DFT results

According to hybrid DFT (HSE06), tetragonal KCsS [P42/mmc, tetragonal] has a ρ_calc of 2.790 g/cm³, an average distance from each atom to its closest neighbor of 3.404 Å, an a-axis lattice constant of 5.559 Å, a c-axis lattice parameter of 7.861 Å and a mean K-site bond distance (CN = 4) of 3.404 Å.
According to DFT (r2SCAN), Ga2AlAs3 [Pmm2] has a ρ_calc of 4.748 g/cm³, an average distance from each atom to its closest neighbor of 2.454 Å, an a-axis lattice constant of 4.012 Å, a unit cell dimension b of 12.03 Å, a c-axis lattice parameter of 5.667 Å and a mean As-site bond distance (CN = 4) of 2.456 Å.
At the DFT (r2SCAN) level, rhombohedral RhAgSe2 [R-3m, rhombohedral] shows a ρ_calc of 7.876 g/cm³, an average distance from each atom to its closest neighbor of 2.609 Å, an a-axis lattice constant of 3.678 Å and a mean Ag-site bond distance (CN = 6) of 2.900 Å.
At the DFT (r2SCAN) level, 4H-Cu shows a ρ_calc of 9.216 g/cm³, an average distance from each atom to its closest neighbor of 2.529 Å, an a-axis lattice constant of 2.530 Å, a c-axis lattice parameter of 8.259 Å and a mean Cu-site bond distance (CN = 12) of 2.530 Å. In experiments on Cu (ccp, Fm-3m), the density is 8.94 g/cm³ (293 K).
At the rVV10 level, hexagonal ReSTe [P-6m2, hexagonal] shows a ρ_calc of 8.679 g/cm³, an average distance from each atom to its closest neighbor of 2.592 Å, an a-axis lattice constant of 3.413 Å, a c-axis lattice parameter of 13.12 Å and a mean Re-site bond distance (CN = 6) of 2.592 Å.
At the DFT (r2SCAN) level, tetragonal AgLaAlCa [P4mm, tetragonal] shows a ρ_calc of 4.923 g/cm³, an average distance from each atom to its closest neighbor of 3.202 Å, an a-axis lattice constant of 3.685 Å, a c-axis lattice parameter of 7.793 Å and a mean Al-site bond distance (CN = 14) of 3.468 Å.
According to DFT (r2SCAN), BeCd2Zn2Te5 [R3m] has a ρ_calc of 5.555 g/cm³, an average distance from each atom to its closest neighbor of 2.642 Å, an a-axis lattice constant of 4.373 Å and a mean Cd-site bond distance (CN = 4) of 2.787 Å.
At the DFT (PBEsol) level, HfGa2 [Cmcm] shows a ρ_calc of 10.11 g/cm³, an average distance from each atom to its closest neighbor of 2.715 Å, an a-axis lattice constant of 3.986 Å, a unit cell dimension b of 13.95 Å, a c-axis lattice parameter of 3.756 Å and a mean Hf-site bond distance (CN = 12) of 2.921 Å.
At the DFT (r2SCAN) level, trigonal Cu3Ti2Hf [P-3m1, trigonal] shows a ρ_calc of 8.447 g/cm³, an average distance from each atom to its closest neighbor of 2.667 Å, an a-axis lattice constant of 4.421 Å, a c-axis lattice parameter of 5.400 Å and an average distance from the Cu site to its first coordination shell of 2.841 Å.
At the DFT (r2SCAN) level, tetragonal MoTi5 [P4/mmm, tetragonal] shows a ρ_calc of 5.498 g/cm³, an average distance from each atom to its closest neighbor of 2.767 Å, an a-axis lattice constant of 3.146 Å, a c-axis lattice parameter of 10.23 Å and an average distance from the Ti site to its first coordination shell of 2.916 Å.
According to HSE06+D3, gamma-nitrogen (N) has a ρ_calc of 1.107 g/cm³, an average distance from each atom to its closest neighbor of 1.102 Å and a minimum nearest-neighbour distance for N of 1.102 Å. Measurements on N2 (solid, Pa-3) find a density of 1.026 g/cm³ (solid at low temperature).
At the DFT (r2SCAN) level, monoclinic Nb3Si5As [C2, monoclinic] shows a ρ_calc of 6.148 g/cm³, an average distance from each atom to its closest neighbor of 2.564 Å, an a-axis lattice constant of 4.828 Å, a unit cell dimension b of 8.366 Å, a c-axis lattice parameter of 6.607 Å and a lattice parameter β (conventional cell) of 90.20 °.